DFT results

PBE0-D3(BJ)//ωB97X-D3(BJ) predicts that gaseous Al(allyl)3 (name: tris(allyl)aluminium) (remark: not checked against measurements) has a vertical ionization energy of 7.81 eV, an adiabatic ionization energy (the cation is rearranged) of 7.50 eV, an adiabatic electron affinity (the anion is rearranged) of 0.38 eV and an anion vertical detachment energy (the anion is rearranged) of 1.35 eV.

PBE0-D3(BJ)//ωB97X-D3(BJ) predicts that gaseous SnCl2(OtBu) (name: (tert-butoxo)dichlorotin) (remark: not checked against measurements) has a vertical ionization energy of 8.83 eV, a vertical electron affinity of 2.79 eV, an adiabatic electron affinity of 3.63 eV and an anion vertical detachment energy of 4.22 eV.